Q: What does DFT (LDA) give for GeNi<sub>2</sub> (P6<sub>3</sub>/mmc) (at 10 gigapascals)?
A: The theoretical E<sub>gap</sub> is 0.00 eV.

Q: What does revTPSS give for Nb2WCN2 (P3m1) (+1.6% uniaxial strain along [0001], other dimensions held)?
A: The theoretical E<sub>gap</sub> is 0.00 eV.

Task: estimate the DFT-PBEsol result for Cd5S2Se2Te (I-4m2).
Answer: frequency of the lowest Γ-point optical mode (negative values denote imaginary frequencies) 29.28 cm⁻¹

Task: estimate the DFT-PBE result for Hf<sub>2</sub>YZr (Pmm2) (under uniaxial strain of +2.4% in the [001] direction).
Answer: cell volume per atom 24.9 Å^3/atom

Task: estimate the DFT-PBEsol result for Ru<sub>3</sub>Si<sub>2</sub>Th (P6/mmm).
Answer: density of states within about 0.2 eV of the Fermi energy 0.640 states/eV per atom, Hill shear modulus 96.12 GPa, E<sub>VRH</sub> 250.4 GPa, elastic stiffness constant C<sub>11</sub> 337.6 GPa, elastic stiffness constant C<sub>12</sub> 106.5 GPa and elastic stiffness constant C<sub>13</sub> 177.9 GPa

Task: estimate the DFT-PBEsol result for Y5Ni2Bi (I4/mcm) (+2.4% biaxial strain in the (001) plane) (remark: doubtful: the average over energy may be far from the value at the Fermi level itself, and can even change the other way).
Answer: density of states within about 0.4 eV of the Fermi energy 1.030 states/eV per atom

Q: What does DFT (LDA) give for P<sub>4</sub>TlY<sub>3</sub> (Pm-3m)?
A: The theoretical E<sub>gap</sub> is 0.00 eV.

Task: estimate the HSE06@PBE result for an atomically thin sheet of S<sub>3</sub>SeW<sub>2</sub>.
Answer: theoretical direct band gap 2.405 eV

Q: What does DFT-PBEsol give for cubic CV?
A: The bulk elastic modulus is 329 GPa.

Task: estimate the DFT-PBE result for CdMgS<sub>2</sub> (R3m) (-2% (0001) biaxial strain).
Answer: orientationally averaged effective hole mass (harmonic average) 0.482 mₑ, E<sub>strain</sub> 6.348 meV atom⁻¹ and average of the two in-plane principal stresses (tension taken as positive) -2.043 GPa

Task: estimate the DFT-PBEsol result for an atomically thin sheet of SeTeW (uniaxial Δa/a<sub>0</sub> = -0.5%, with a the shortest lattice vector).
Answer: E<sub>strain</sub> 0.284 meV atom⁻¹ and in-plane uniaxial stress (+ tensile, − compressive) -0.561 N/m

Q: What does PET-OMat-S (machine-learned potential) give for GaSb (Pmmn)?
A: The cell volume per atom is 24.1 Å^3/atom.

Task: estimate the PET-MAD-S 1.6 (machine-learned potential) result for an atomically thin sheet of HSi<sub>3</sub> (strained +2% along both in-plane axes).
Answer: frequency of the lowest Γ-point optical mode (negative values denote imaginary frequencies) 70.68 cm⁻¹

Q: What does PET-OMAD-S (machine-learned potential) give for Bi<sub>2</sub>NbTa (Imm2)?
A: The cell volume per atom is 22.4 Å^3/atom.

Task: estimate the DFT-PBEsol result for O<sub>4</sub>VW (Cmmm) (remark: not the ground state).
Answer: total magnetic moment per atom 0.27 μB/atom

Q: What does SevenNet-l3i5 (machine-learned potential) give for Ni<sub>3</sub>PbS<sub>2</sub>Sn (R-3m) (-1.2% (0001) biaxial strain)?
A: The E<sub>strain</sub> is 0.999 meV atom⁻¹ and the average of the two in-plane principal stresses (tension taken as positive) is -0.753 GPa.